[DFT-HSE06] Au6CsFrSe4 in C2/m, under biaxial strain of +2.4% in the (010) plane: theoretical direct band gap = 2.936 eV, energy relative to the unstrained structure = 1.458 meV per atom, average in-plane normal stress (+ tensile, − compressive) = 0.221 GPa